Calculated properties

* orthorhombic Ni₂YSrGe₄ (Amm2): r2SCAN meta-GGA (remark: metallic, and in good metals electrons carry most of the heat) Pugh's ductility index (B/G) 1.89, longitudinal speed of sound 4.91 km s⁻¹, speed of sound (transverse waves) 2.74 km s⁻¹, average speed of sound 3.05 km s⁻¹, θ_D 342 K, amorphous limit of the lattice thermal conductivity 0.82 W/m·K
* Mg2AgIn (P4/mmm): r2SCAN meta-GGA (remark: metallic, and in good metals electrons carry most of the heat) Pugh's ductility index (B/G) 3.98, longitudinal speed of sound 3.62 km s⁻¹, speed of sound (transverse waves) 1.57 km s⁻¹, average speed of sound 1.77 km s⁻¹, θ_D 194 K, amorphous limit of the lattice thermal conductivity 0.51 W/m·K
* cubic WCs₂Br₆ (Fm-3m): r2SCAN+U+rVV10 Pugh's ductility index (B/G) 2.22, longitudinal speed of sound 2.22 km s⁻¹, speed of sound (transverse waves) 1.18 km s⁻¹, average speed of sound 1.31 km s⁻¹, θ_D 121 K, amorphous limit of the lattice thermal conductivity 0.24 W/m·K
* tetragonal NbO₅P: r2SCAN meta-GGA Pugh's ductility index (B/G) 1.02, longitudinal speed of sound 5.91 km s⁻¹, speed of sound (transverse waves) 3.85 km s⁻¹, average speed of sound 4.22 km s⁻¹, θ_D 548 K, amorphous limit of the lattice thermal conductivity 1.4 W/m·K
* monoclinic RuSm₂Ge₂ (C2/m): r2SCAN meta-GGA (remark: metallic, and in good metals electrons carry most of the heat) Pugh's ductility index (B/G) 1.88, longitudinal speed of sound 4.36 km s⁻¹, speed of sound (transverse waves) 2.43 km s⁻¹, average speed of sound 2.71 km s⁻¹, θ_D 289 K, amorphous limit of the lattice thermal conductivity 0.66 W/m·K
* tetragonal Al₂Ag₂Y (P4/nmm): r2SCAN meta-GGA (remark: metallic, and in good metals electrons carry most of the heat) Pugh's ductility index (B/G) 2.95, longitudinal speed of sound 4.69 km s⁻¹, speed of sound (transverse waves) 2.27 km s⁻¹, average speed of sound 2.55 km s⁻¹, θ_D 281 K, amorphous limit of the lattice thermal conductivity 0.70 W/m·K
* cubic Fe₄TaY (F-43m): r2SCAN meta-GGA (remark: metallic, and in good metals electrons carry most of the heat) Pugh's ductility index (B/G) 1.78, longitudinal speed of sound 5.01 km s⁻¹, speed of sound (transverse waves) 2.84 km s⁻¹, average speed of sound 3.16 km s⁻¹, θ_D 381 K, amorphous limit of the lattice thermal conductivity 0.98 W/m·K
* triclinic CaB₂O₈H₈ (P-1): r2SCAN+rVV10 Pugh's ductility index (B/G) 1.75, longitudinal speed of sound 6.22 km s⁻¹, speed of sound (transverse waves) 3.54 km s⁻¹, average speed of sound 3.94 km s⁻¹, θ_D 599 K, amorphous limit of the lattice thermal conductivity 1.9 W/m·K